Simulation summary

As2 K3 La1 O8 (P2_1, monoclinic) was studied in r²SCAN, where its dominant Raman mode frequency equals 854 cm-1, its % of total integrated Raman intensity in the dominant peak equals 17, its Raman efficiency of the strongest peak equals 62 ×10⁻⁹ per cm per sr, its total Raman efficiency S_tot equals 370 ×10⁻⁹ per cm per sr and its average electronic dielectric constant equals 2.89.